Simulation summary

Crystal & Symmetry & System & measured & Theory & Remark & Result \\
\hline
tetragonal Y$_3$Pd$_{12}$Ag & P4/mmm & neutral Y vacancy (V$_\text{Y}$) (site 1 of 2), periodic cell with 32 atoms & - & HSEsol & - & density of states within about 0.4 eV of the Fermi level 0.532 states/eV per atom \\
monoclinic BiSb$_5$SeTe$_8$ & Cm & ultrathin sheet, 2 layers thick & - & PBEsol+D3(BJ) & doubtful & ionization potential 4.80 eV \\
Pt6Pd5Ga & Immm & (001) surface, 11.7 Å film & - & r2SCAN meta-GGA & - & mean distance to the nearest neighbour 2.707 Å; distance between the film's outermost nuclei 9.826 Å; shortest distance between two atoms 2.638 Å \\
trigonal RhGe$_4$ & P3$_1$21 & (10-10) face, 8.9 Å thick film & - & r2SCAN meta-GGA & - & surface energy 1.07 J/m² \\
monoclinic InGa$_3$BNP$_4$ & Cm & - & - & PET-MAD-S 1.6 (machine-learned potential) & - & bulk modulus 97 GPa \\
orthorhombic In$_2$MnTeO$_8$ & Cmmm & Mg-on-In substitution (Mg$_\text{In}$), 1 of 4 replaced & - & HSE06 hybrid DFT & doubtful: it includes the strain energy of another functional's geometry & substitution energy -0.45 eV \\
monoclinic Cd$_4$ZnS$_4$Te & Cm & neutral Cd vacancy (V$_\text{Cd}$) (site 1 of 4), periodic cell with 30 atoms & - & GGA-PBEsol & - & theoretical gap between filled and empty levels 0.000 eV \\
monoclinic Na$_5$H$_4$F & C2/m & (100) face, 9.7 Å thick film & - & r2SCAN meta-GGA & - & ionization potential 4.12 eV \\
monoclinic Sc$_5$ZrN$_6$ & C2/m & O-on-N substitution (O$_\text{N}$) (site 2 of 2), 1 of 18 replaced & - & r2SCAN meta-GGA & - & substitution energy -2.32 eV \\
Ti5Zn2Al & I4/mmm & (100) surface, 5.9 Å film & - & r²SCAN+D3(BJ) & doubtful: it includes the strain energy of another functional's geometry & surface energy 2.28 J/m² \\
montroydite (mercury(II) oxide) & Pnma & Ge-on-Hg substitution (Ge$_\text{Hg}$), 1 of 16 replaced & undoped HgO (Pnma): band gap 2.15 eV (300 K) & r²SCAN+rVV10 & - & theoretical widest gap near the Fermi level 0.824 eV; theoretical gap between filled and empty levels 0.824 eV \\
YbAgBi & P63mc & (10-10) surface, 8.3 Å film & - & r2SCAN meta-GGA & - & work function 3.99 eV \\
hexagonal BaGaBO$_3$F$_2$ & P6$_3$/m & Y-on-Ba substitution (Y$_\text{Ba}$), 1 of 6 replaced & - & GGA-PBEsol & - & theoretical widest gap near the Fermi level 4.670 eV; theoretical gap between filled and empty levels 0.000 eV \\
orthorhombic Mg$_5$Rh$_6$Sn & Cmmm & (010) face, 19.7 Å thick film & - & vdW-DF-cx & doubtful: it includes the strain energy of another functional's geometry & surface energy 1.92 J/m² \\
monoclinic Zn$_4$STe$_3$ & Cm & - & - & r²SCAN+D4 & - & energy of formation -0.63 eV per atom \\
trigonal Ba$_9$BiAs$_2$O$_3$ & P-3m1 & - & - & r2SCAN meta-GGA & - & density 5.952 g/cm³; mean distance to the nearest neighbour 2.885 Å; lattice constant a 7.567 Å; lattice constant c 9.241 Å; mean distance from Bi to its 12 nearest neighbours 3.807 Å; mean distance from As to its 12 nearest neighbours 3.767 Å \\